Computed values

A neutral Ru vacancy (V<sub>Ru</sub>) in Ru<sub>2</sub>YGeP in I4mm (25-atom cell) was studied in DFT-HSE06, where its density of states within about 0.4 eV of the Fermi level equals 0.321 states/eV per atom.